{"formula": "C", "sg": "Fd3̄m", "case": "Ni(C), charge +1, spin 1/2, about C2v symmetry, nucleus: C with 4 C at 1.52 to 1.55 Å, 3.91 Å from the atom with the most spin, mean of 2 alike", "xc": "HSE06", "A_iso(¹³C) [MHz]": 23.7, "¹³C anisotropic hyperfine parameter b (A∥ = a + 2b) [MHz]": 4.06, "integrated spin magnetization in the atom's Voronoi volume [electrons]": 0.030, "s-orbital spin population in the atom's PAW sphere [electrons]": 0.004, "PAW-sphere p spin population of the atom [electrons]": 0.019}